When Sb substituting for Si (5-fold site) in Ba2Al4Si3Ge (C222) (1 in 9) is calculated with r2SCAN, the average DOS within approximately ±0.4 eV of the Fermi level is 0.337 states/eV per atom.
When Sr2Ag3In6 (P-62m) is calculated with PBEsol, the average DOS within approximately ±0.4 eV of the Fermi level is 0.403 states/eV per atom.
When a neutral V_{Al} center (next to 9 Al and 3 Cu) in Cu2Al5 (R-3m) (49-atom cell) is calculated with r²SCAN+rVV10, the average DOS within approximately ±0.4 eV of the Fermi level is 0.329 states/eV per atom.
When a Pd_{Co} center in MgY2CoC (P4/mmm) (25% Pd) is calculated with PBEsol, the average DOS within approximately ±0.4 eV of the Fermi level is 0.655 states/eV per atom.
We ran r2SCAN on a neutral V_{Fe} center in MnFeAl2 (Cmcm) (32-atom cell) and found that its average DOS within approximately ±0.4 eV of the Fermi level is 0.583 states/eV per atom, its spin polarization around the Fermi energy is -34.94 %, its total spin moment m_s of the cell is 37.3 Bohr magnetons and its maximum site-projected spin moment is 3.288 Bohr magnetons.
When a neutral V_{Ga} center (site 3 of 5) in Ba2Ga7Sn (P-4m2) (30-atom cell) is calculated with r2SCAN, the average DOS within approximately ±0.4 eV of the Fermi level is 0.296 states/eV per atom.
We ran vdW-DF3-opt2 on Hf5Te4 (I4/m) and found that its average DOS within approximately ±0.4 eV of the Fermi level is 0.592 states/eV per atom.
When a Cd_{Sb} center (4-fold site) in La2Pd4AuSb3 (C222) (1 in 9) is calculated with PBEsol, the average DOS within approximately ±0.4 eV of the Fermi level is 0.527 states/eV per atom.